Calculated properties

LAK on r²SCAN geometries gives an O atom (bonded to 2 In and 1 Zn; 3.85 Å from the defect) at interstitial H (charge -1; as H on metal; nearest metals In at 1.8 Å, Ga at 2.7 Å, Zn at 2.8 Å, Ga at 3.1 Å and In at 3.3 Å) in a-InGaZnO4 (low density, 4.75 g/cc) (remark: such values missed their lab check; a learned potential made the glass; usually not the lowest form at this charge) a nuclear quadrupole coupling constant C_Q of ¹⁷O of 4.93 MHz.
r²SCAN on r²SCAN+rVV10 geometries predicts that a C atom (in a molecule with no bond to the surface; bonded to 3 H and O; one of 3 alike) of intact adsorbed Si(nPr)(OMe)3 on amorphous SiO2 surface with Si-CH3 species at an areal density of 4.1 nm⁻² (coverage 0.69 per nm²) (remark: one small patch, and a learned potential made the glass) has a ground-state q_Bader(C) of 0.49 e, a Bader charge on core-ionised C, counting the hole's positive charge of -0.58 e, a Bader electrons gained by the adsorbate upon core-hole creation (overestimates the charge transfer) of 0.03 and a full span of initial-state C 1s XPS shifts within the set of like atoms (highest − lowest) of 0.47 eV.